Simulation summary

formula & symmetry & system & functional & remark & result \\
\hline
LaFAt₂ & R3m & two-dimensional crystal, layer count 1 & DFT (LDA) & - & electron affinity 3.88 eV \\
MnP-type NiSi & Pnma & (001) surface, 13.8 Å film & DFT-r2SCAN & - & surface energy 2.08 J/m2 \\
MgCd₂S₃ & Cmc2₁ & (100) surface, thickness t = 6.1 Å & r2SCAN+D3(BJ) & - & electron affinity 3.58 eV \\
TaPd5Zn4 & P4/mmm & (110) surface, 4.0 Å film & vdW-DF2 & doubtful: it includes the strain energy of another functional's geometry & surface energy 0.95 J/m2 \\
AgSn₂Se₃ & Immm & (010) surface, thickness t = 11.4 Å & DFT-r2SCAN & - & calculated band gap 0.00 eV \\
Heusler MnPd₂In & - & - & DFT-PBEsol & - & volume 15.7 Å³/atom \\
LaPdGeP & P4/nmm & (100) surface, thickness t = 6.2 Å & DFT-r2SCAN & - & density of states within about 0.2 eV of the Fermi level 0.533 states/eV per atom \\
Ca₂Pt₃CuAl₄ & P4̄m2 & neutral Ca on the Pt site (Ca_{Pt}) (4-fold site), supercell size: 30 atoms & DFT-HSE06 & - & density of states within about 0.4 eV of the Fermi level 0.401 states/eV per atom \\